{"compound": "MnGa2", "space_group": "P4/mmm", "method": "DFT (r2SCAN)", "real part of the dielectric function at 633 nm": 12, "imaginary part of the dielectric function at 633 nm": 12}
{"compound": "Y3Mg3IrCuAg", "space_group": "P-6", "method": "DFT (r2SCAN)", "real part of the dielectric function at 633 nm": -8.0, "imaginary part of the dielectric function at 633 nm": 17}
{"compound": "Ti2Rh4Zn3", "space_group": "P-3m1", "method": "DFT (r2SCAN)", "real part of the dielectric function at 633 nm": 7.2, "imaginary part of the dielectric function at 633 nm": 24}
{"compound": "ordered Zr0.5Ti0.5Mn", "space_group": "P4/mmm", "method": "DFT (r2SCAN)", "real part of the dielectric function at 633 nm": -0.32, "imaginary part of the dielectric function at 633 nm": 11}
{"compound": "SmGa6", "space_group": "P4/nbm", "method": "DFT (r2SCAN)", "real part of the dielectric function at 633 nm": -0.09, "imaginary part of the dielectric function at 633 nm": 37}
{"compound": "SrV2SbO8", "space_group": "C2/m", "method": "r²SCAN+U", "real part of the dielectric function at 633 nm": 3.9, "imaginary part of the dielectric function at 633 nm": 0.33}
{"compound": "La3NiPd", "space_group": "P2_1/m", "method": "DFT (r2SCAN)", "real part of the dielectric function at 633 nm": -8.2, "imaginary part of the dielectric function at 633 nm": 19}
{"compound": "Cs4NaAu3", "space_group": "Pmm2", "method": "DFT (r2SCAN)", "real part of the dielectric function at 633 nm": 2.6, "imaginary part of the dielectric function at 633 nm": 5.3}
{"compound": "Ba2In3Ga4Al", "space_group": "P-4m2", "method": "DFT (r2SCAN)", "real part of the dielectric function at 633 nm": -0.08, "imaginary part of the dielectric function at 633 nm": 27}
{"compound": "CaScAg2", "space_group": "P4/mmm", "method": "DFT (r2SCAN)", "real part of the dielectric function at 633 nm": -5.1, "imaginary part of the dielectric function at 633 nm": 9.6}
{"compound": "NiPtS4", "space_group": "C2/m", "method": "r²SCAN+rVV10", "real part of the dielectric function at 633 nm": 7.9, "imaginary part of the dielectric function at 633 nm": 20}
{"compound": "VNi2B4", "space_group": "Immm", "method": "DFT (r2SCAN)", "real part of the dielectric function at 633 nm": 4.5, "imaginary part of the dielectric function at 633 nm": 22}
{"compound": "Co2Pt", "space_group": "Cmcm", "method": "DFT (r2SCAN)", "real part of the dielectric function at 633 nm": -11, "imaginary part of the dielectric function at 633 nm": 31}
{"compound": "Tl2SbSe3", "space_group": "C2/m", "method": "r²SCAN+rVV10", "real part of the dielectric function at 633 nm": 22, "imaginary part of the dielectric function at 633 nm": 18}
{"compound": "Y6Mg23Ga", "space_group": "Fm-3m", "method": "DFT (r2SCAN)", "real part of the dielectric function at 633 nm": -9.7, "imaginary part of the dielectric function at 633 nm": 22}
{"compound": "MgPd3", "space_group": "P6_3/mmc", "method": "DFT (r2SCAN)", "real part of the dielectric function at 633 nm": -5.0, "imaginary part of the dielectric function at 633 nm": 19}
{"compound": "Sc4Sb2N", "space_group": "I4/mmm", "method": "DFT (r2SCAN)", "real part of the dielectric function at 633 nm": 3.5, "imaginary part of the dielectric function at 633 nm": 6.5}
{"compound": "RhPd5Sn2", "space_group": "Pbam", "method": "DFT (r2SCAN)", "real part of the dielectric function at 633 nm": -11, "imaginary part of the dielectric function at 633 nm": 30}
{"compound": "Y4AsSe3", "space_group": "Cmmm", "method": "DFT (r2SCAN)", "real part of the dielectric function at 633 nm": -1.9, "imaginary part of the dielectric function at 633 nm": 1.7}
{"compound": "NbW", "space_group": "Cmmm", "method": "DFT (r2SCAN)", "real part of the dielectric function at 633 nm": -3.9, "imaginary part of the dielectric function at 633 nm": 25}
{"compound": "TaNiRhCu", "space_group": "I-4m2", "method": "DFT (r2SCAN)", "real part of the dielectric function at 633 nm": 12, "imaginary part of the dielectric function at 633 nm": 25}
{"compound": "Y3MgIn4Te8", "space_group": "R-3m", "method": "r²SCAN+rVV10", "real part of the dielectric function at 633 nm": 14, "imaginary part of the dielectric function at 633 nm": 3.5}
{"compound": "Zr4Pd3Pt", "space_group": "Pm", "method": "DFT (r2SCAN)", "real part of the dielectric function at 633 nm": -1.2, "imaginary part of the dielectric function at 633 nm": 20}
{"compound": "La2Pd3Ag6", "space_group": "P-62m", "method": "DFT (r2SCAN)", "real part of the dielectric function at 633 nm": -4.2, "imaginary part of the dielectric function at 633 nm": 13}